{"compound": "the reaction HCOOH* → HCOO* + H* on Mo(110) precovered with 10.7 F per nm²", "system": "1.12 nm² cell", "method": "r2SCAN+rVV10//rev-vdW-DF2", "remark": "the same calculation in rev-vdW-DF2 missed its lab check on clean surfaces' barriers; the layer rearranges into a higher form than its reference, and a lower one may exist; the layer has a lower arrangement that the search missed; the barrier may be too high, as the path starts above the reactants' lowest state", "energy barrier for the surface reaction from the adsorbed initial state [eV]": 0.94, "reverse E_a relative to isolated adsorbed products [eV]": 2.05}
{"compound": "elementary step cyclo[CH(SiI)CHCHCHCH]_ads → cyclo[CH(Si)CHCHCHCH]_ads + I_ads at the Si-terminated NbSi2(10-12) surface", "method": "r2SCAN+rVV10//rev-vdW-DF2", "remark": "the same calculation in rev-vdW-DF2 missed its lab check", "energy barrier for the surface reaction from the adsorbed initial state [eV]": 0.53}